Simulation summary

When Sc2Mg3Zr (P4/mmm) is calculated with r2SCAN, the imaginary part of the interband dielectric function at 0.5 eV is 68, the imaginary part of the interband dielectric function at 0.75 eV is 28, the imaginary part of the interband dielectric function at 1 eV is 22, the imaginary part of the interband dielectric function at 1.25 eV is 22, the imaginary part of the interband dielectric function at 1.5 eV is 24 and the imaginary part of the interband dielectric function at 2 eV is 24.
We ran r2SCAN on Mn6AlSi (P4/mmm) and found that its imaginary part of the interband dielectric function at 0.5 eV is 42, its imaginary part of the interband dielectric function at 0.75 eV is 40, its imaginary part of the interband dielectric function at 1 eV is 37, its imaginary part of the interband dielectric function at 1.25 eV is 29, its imaginary part of the interband dielectric function at 1.5 eV is 23 and its imaginary part of the interband dielectric function at 2 eV is 21.
When AgZn6Ga5 (Pmmm) is calculated with r2SCAN, the imaginary part of the interband dielectric function at 3 eV is 13 and the imaginary part of the interband dielectric function at 5 eV is 2.5.
We ran r2SCAN on La8Ir3PtAu4 (R-3m) and found that its imaginary part of the interband dielectric function at 0.5 eV is 49, its imaginary part of the interband dielectric function at 0.75 eV is 18, its imaginary part of the interband dielectric function at 1 eV is 19, its imaginary part of the interband dielectric function at 1.25 eV is 27, its imaginary part of the interband dielectric function at 1.5 eV is 31 and its imaginary part of the interband dielectric function at 2 eV is 14.
We ran r2SCAN on NbRh4Zn3 (P4/mmm) and found that its imaginary part of the interband dielectric function at 3 eV is 24 and its imaginary part of the interband dielectric function at 5 eV is 8.8.
When filled skutterudite PrFe4P12 is calculated with r2SCAN, the imaginary part of the interband dielectric function at 0.5 eV is 16, the imaginary part of the interband dielectric function at 0.75 eV is 4.9, the imaginary part of the interband dielectric function at 1 eV is 3.7, the imaginary part of the interband dielectric function at 1.25 eV is 1.7, the imaginary part of the interband dielectric function at 1.5 eV is 2.9 and the imaginary part of the interband dielectric function at 2 eV is 14.
We ran r2SCAN on TiNbMnFe (P4mm) and found that its imaginary part of the interband dielectric function at 0.5 eV is 48, its imaginary part of the interband dielectric function at 0.75 eV is 43, its imaginary part of the interband dielectric function at 1 eV is 38, its imaginary part of the interband dielectric function at 1.25 eV is 35, its imaginary part of the interband dielectric function at 1.5 eV is 33 and its imaginary part of the interband dielectric function at 2 eV is 38.
When SrRhGa11 (C2/m) is calculated with r2SCAN, the imaginary part of the interband dielectric function at 3 eV is 17 and the imaginary part of the interband dielectric function at 5 eV is 5.1.
When LaMnSi (P4/nmm) is calculated with r2SCAN, the imaginary part of the interband dielectric function at 3 eV is 13 and the imaginary part of the interband dielectric function at 5 eV is 8.5.
When TaRu (Pmma) is calculated with r2SCAN, the imaginary part of the interband dielectric function at 3 eV is 27 and the imaginary part of the interband dielectric function at 5 eV is 15.
When Ca4PtAu (C2/c) is calculated with r2SCAN, the imaginary part of the interband dielectric function at 0.5 eV is 67, the imaginary part of the interband dielectric function at 0.75 eV is 51, the imaginary part of the interband dielectric function at 1 eV is 35, the imaginary part of the interband dielectric function at 1.25 eV is 23, the imaginary part of the interband dielectric function at 1.5 eV is 17 and the imaginary part of the interband dielectric function at 2 eV is 8.8.
When Pd2ZnIn (P4/mmm) is calculated with r2SCAN, the imaginary part of the interband dielectric function at 3 eV is 7.7 and the imaginary part of the interband dielectric function at 5 eV is 6.8.
We ran r2SCAN on Y2Pd3AgGe4 (P-4m2) and found that its imaginary part of the interband dielectric function at 0.5 eV is 45, its imaginary part of the interband dielectric function at 0.75 eV is 31, its imaginary part of the interband dielectric function at 1 eV is 25, its imaginary part of the interband dielectric function at 1.25 eV is 23, its imaginary part of the interband dielectric function at 1.5 eV is 20 and its imaginary part of the interband dielectric function at 2 eV is 12.
We ran r2SCAN on Sr3ScZn4 (P4/mmm) and found that its imaginary part of the interband dielectric function at 0.5 eV is 119, its imaginary part of the interband dielectric function at 0.75 eV is 53, its imaginary part of the interband dielectric function at 1 eV is 26, its imaginary part of the interband dielectric function at 1.25 eV is 16, its imaginary part of the interband dielectric function at 1.5 eV is 12 and its imaginary part of the interband dielectric function at 2 eV is 9.9.
We ran r2SCAN on YSn4 (Imma) and found that its imaginary part of the interband dielectric function at 3 eV is 13 and its imaginary part of the interband dielectric function at 5 eV is 5.2.
We ran r2SCAN on CaRhSn2 (Cmcm) and found that its imaginary part of the interband dielectric function at 3 eV is 12 and its imaginary part of the interband dielectric function at 5 eV is 8.1.